r2SCAN predicts that a Ga-vacancy complex in Si (elemental silicon) (in its lowest form at each charge) has an Ω_rel at q = 0 of -7.2 Å3, a lowest (most negative or least positive) strain derivative of the formation energy among defect orientations, (001) biaxial tension, q = 0 of 24 meV/%, a max. slope of formation energy vs. (001) biaxial tensile strain across orientational variants of the defect, charge 0 of 117 meV/%, a rate of change of the formation energy with uniaxial-stress tensile strain along [110], q = 0, lowest value over orientations of -13 meV/% and a strain derivative of the defect formation energy for uniaxial stress along [110] (tensile strain positive), charge state 0, maximum over defect orientations of 100 meV/%. r2SCAN predicts that an O atom (bonded to 3 Ga; 3.19 Å from the defect) at an O vacancy (charge 0; the missing O was bonded to 3 Ga; nearest metals Ga at 2.1 Å, Ga at 2.1 Å, Ga at 2.3 Å, Ga at 3.0 Å and Ga at 3.2 Å) in amorphous Ga2O3 (a-Ga2O3) (remark: such values missed their lab check; a learned potential made the glass) has a ¹⁷O C_Q of 5.51 MHz and a ηQ of 0.43.